Within DFT (r2SCAN), WGe5C6 [C222] (at 12 GPa) (remark: without LO-TO splitting) is found to have a highest optical phonon frequency at Γ of 816 cm⁻¹.
Zr2SiGeO8 [I-4m2] (+1% (110) biaxial strain) was studied in DFT (PBEsol) (remark: without LO-TO splitting), where its highest optical phonon frequency at Γ equals 942 cm⁻¹.
rammelsbergite (NiAs2) [Pnnm] was studied in PET-OMAD-S (machine-learned potential) (remark: without LO-TO splitting), where its highest optical phonon frequency at Γ equals 296 cm⁻¹.
MgCd2S2Se [Imm2] was studied in PBEsol+D3(BJ) (remark: without LO-TO splitting), where its highest optical phonon frequency at Γ equals 355 cm⁻¹.
Within DFT (r2SCAN), Cd4SnGeO8 [C2/m] (+1.5% biaxial strain in the (010) plane) (remark: without LO-TO splitting) is found to have a highest optical phonon frequency at Γ of 626 cm⁻¹.
Within r2SCAN+D3(BJ), SiBr2Cl [C2/m] (at 2 GPa) (remark: without LO-TO splitting) is found to have a highest optical phonon frequency at Γ of 603 cm⁻¹.
CuZn2Al [Pmm2] was studied in hybrid DFT (HSE06) (remark: without LO-TO splitting), where its highest optical phonon frequency at Γ equals 271 cm⁻¹.
W2Mo2S7Se [P3m1] (+0.75% biaxial strain in the (0001) plane) was studied in rVV10 (remark: without LO-TO splitting), where its highest optical phonon frequency at Γ equals 438 cm⁻¹.
Within hybrid DFT (HSE06), Pd5AgTe [P4/mmm] (remark: without LO-TO splitting) is found to have a highest optical phonon frequency at Γ of 211 cm⁻¹.
Sn3PtS6Se2 [P3m1] (+2.4% [11-20] uniaxial strain, lateral dimensions fixed) was studied in rVV10 (remark: without LO-TO splitting), where its highest optical phonon frequency at Γ equals 316 cm⁻¹.
rutile titanium(IV) oxide [P4_2/mnm] was studied in GFN1-xTB (tight binding) (remark: without LO-TO splitting), where its highest optical phonon frequency at Γ equals 668 cm⁻¹. In the lab, it shows a highest zone-centre phonon of 24.78 THz (rutile, B2g mode, Raman scattering).
Within DFT (r2SCAN), Na2SnTeO6 [R3] (+2% uniaxial strain parallel to [0001]) (remark: without LO-TO splitting) is found to have a highest optical phonon frequency at Γ of 674 cm⁻¹.
Within hybrid DFT (HSE06), Zr3C2 [P-3m1] (-1.5% biaxial strain in the (11-20) plane) (remark: without LO-TO splitting) is found to have a highest optical phonon frequency at Γ of 596 cm⁻¹.
Pt2CoAl3 [P4/mmm] (+0.75% uniaxial strain parallel to [110]) was studied in DFT (r2SCAN) (remark: without LO-TO splitting), where its highest optical phonon frequency at Γ equals 356 cm⁻¹.
Sc2HfIn3 [P4/mmm] was studied in PET-OMAD-S (machine-learned potential) (remark: without LO-TO splitting), where its highest optical phonon frequency at Γ equals 206 cm⁻¹.
Within DFT (r2SCAN), In6NP4As [R3] (+2% biaxial strain parallel to (0001), zero out-of-plane strain) (remark: without LO-TO splitting) is found to have a highest optical phonon frequency at Γ of 429 cm⁻¹.
Ta5Mo [P-3m1] was studied in HSE03 (remark: without LO-TO splitting), where its highest optical phonon frequency at Γ equals 201 cm⁻¹.
Within MACE-MPA-0 (machine-learned potential), TaCo5 [Cmmm] (with the lattice vectors of TaRh5) (remark: without LO-TO splitting) is found to have a highest optical phonon frequency at Γ of 129 cm⁻¹.
Within DFT (r2SCAN), Rb2LaAgI6 [P-3m1] (remark: without LO-TO splitting) is found to have a highest optical phonon frequency at Γ of 149 cm⁻¹.
Within DFT (r2SCAN), CdBi2Te2Se2 [C2] (on the lattice of CdIn2Te2Se2) (remark: without LO-TO splitting) is found to have a highest optical phonon frequency at Γ of 169 cm⁻¹.
Within DFT (PBEsol), SrMgZnGa2 [I-4m2] (-0.75% (110) biaxial strain) (remark: without LO-TO splitting) is found to have a highest optical phonon frequency at Γ of 253 cm⁻¹.
tungstia (WO3) [P-42_1m] (+0.75% (001) biaxial strain) was studied in hybrid DFT (HSE06) (remark: without LO-TO splitting), where its highest optical phonon frequency at Γ equals 1073 cm⁻¹.
In4GaP4As [I-4m2] (at 2 GPa) was studied in hybrid DFT (HSE06) (remark: without LO-TO splitting), where its highest optical phonon frequency at Γ equals 356 cm⁻¹.
ZrHf3CN3 [Amm2] was studied in DFT (PBEsol) (remark: without LO-TO splitting), where its highest optical phonon frequency at Γ equals 636 cm⁻¹.